Compound	Case	Functional	Remark	Nearest-neighbor distance between a substituted site and the rest of the film [Å]
elemental antimony	slab model of the (10-11) surface, thickness ≈ 11 Å, As substituted for the outermost Sb	GGA-PBE	doubtful: a label or description may not fit the structure that was computed	2.815
gold	slab model of the (111) surface, thickness ≈ 12 Å, Pd substituted for the outermost Au	GGA-PBEsol	-	2.775
Au-Ag compound AuAg3	slab model of the (0001) surface, thickness ≈ 7 Å, Cu substituted for the outermost Ag	GGA-PBE	doubtful	2.688